First-principles data

| Formula | Symmetry | Case | Theory | Calculated band gap [eV] |
|---|---|---|---|---|
| Se6Sn2Zr | R-3, rhombohedral | isolated sheet, 1 ML | BEEF-vdW | 0.41 |
| MoV(101) | P4/nmm, tetragonal | film thickness 10.9 Å | hybrid DFT (HSE06) | 0.00 |